First-principles data

r2SCAN predicts that an In atom (bonded to 5 O at 2.06 to 2.28 Å) in amorphous InGaZnO4 (defect-free, quenched sample 2) (remark: such values missed their lab check, which had only other elements; a learned potential made the glass; the sign means little, as η is near 1) has a QCC C_Q for In-115 of 184 MHz and a ηQ of 0.90. rev-vdW-DF2 predicts that the band of the rock of CH3 bonded to Si (the 2nd highest in wavenumber of 3 such; one mode per cell) at the reacting site before the step O-H* + O-SiMe2(NMe2)* → (O)2SiMe2* + HNMe2 (earlier: SiMe2(NMe2)2 binds at O-H and loses NMe2 as HNMe2) on amorphous SiO2 with a surface OH density of 4.1 nm⁻² (computational cell 1.5 nm² in area) (remark: such values missed their lab check in r2SCAN+rVV10; one small patch, and a learned potential made the glass) has a harmonic vibrational frequency of 728 1/cm.